DFT results

When wurtzite-type AlN containing Hf at 6.25% of cation sites and charge-balancing cation vacancies at 2.08% of cation sites (zero stress, single Al44Hf3N48 SQS, lowest-energy unconstrained switching path found, 48 f.u. reversed) is calculated with r2SCAN+rVV10 (remark: not checked against measurements), the ferroelectric switching barrier is 80.1 meV per formula unit.
When boron-doped wurtzite Al0.67Sc0.33N (2.08% of cation sites) (zero stress, single Al31Sc16BN48 SQS, homogeneous polarization switching via the nonpolar h-BN-like phase) is calculated with r2SCAN meta-GGA (remark: not checked against measurements), the ferroelectric switching barrier is 104.5 meV per formula unit and the total energy change on polarization reversal with the dopant configuration frozen is 5.7 meV per formula unit.
When wurtzite-structure ZnO ((0001) film strained biaxially by +2%, single-domain switching through the nonpolar layered hexagonal structure) is calculated with DFT-LDA (remark: not checked against measurements), the ferroelectric switching barrier is 166.5 meV per formula unit.
When wurtzite GaN carrying Be on the cation sublattice at 2.08% site occupancy and O on the anion sublattice at 2.08% site occupancy (zero stress, single Ga47BeN47O SQS, homogeneous polarization switching via the nonpolar h-BN-like phase) is calculated with DFT-LDA (remark: not checked against measurements), the ferroelectric switching barrier is 473.6 meV per formula unit, the total energy change on polarization reversal with the dopant configuration frozen is 0.0 meV per formula unit and the spontaneous polarisation along c, taken as half the switched charge is 136.2 μC/cm².
When HfO2 (polar orthorhombic, No. 29) doped with La and Nb on 3.12% and 3.12% of the cation sites respectively (fully relaxed, one Hf30LaNbO64 SQS, uniform switching through the tetragonal P4_2/nmc structure) is calculated with HSE06 on r2SCAN+rVV10 geometries (remark: not checked against measurements), the ferroelectric switching barrier is 65.2 meV per formula unit.
When calcium-doped wurtzite ZnO (25% of cation sites) (zero stress, single Zn36Ca12O48 SQS, homogeneous polarization switching via the nonpolar h-BN-like phase) is calculated with DFT-LDA (remark: not checked against measurements), the ferroelectric switching barrier is 76.2 meV per formula unit, the total energy change on polarization reversal with the dopant configuration frozen is 5.2 meV per formula unit and the spontaneous polarisation along c, taken as half the switched charge is 73.3 μC/cm².
We ran r2SCAN+rVV10 on polar Pca2₁ ZrO2 containing Ba on 3.12% of cation sites together with compensating O-site vacancies on 1.56% of O sites (zero stress, single Zr31BaO63 SQS, lowest-energy unconstrained switching path found, 32 f.u. reversed) (remark: not checked against measurements) and found that its ferroelectric switching barrier is 46.8 meV per formula unit.
When polar Pca2₁ ZrO2 containing Gd on 6.25% of cation sites together with compensating O-site vacancies on 1.56% of O sites (ε = +2% (biaxial), (111) film, Zr30Gd2O63 SQS supercell, uniform P reversal along the tetragonal-mediated path) is calculated with r2SCAN+rVV10 (remark: not checked against measurements; the tetragonal structure is distorted), the ferroelectric switching barrier is 15.7 meV per formula unit, the total energy change on polarization reversal with the dopant configuration frozen is 8.3 meV per formula unit, the spontaneous polarisation along c, taken as half the switched charge is 41.3 μC/cm² and the Ps (⊥ film plane) is 23.4 μC/cm².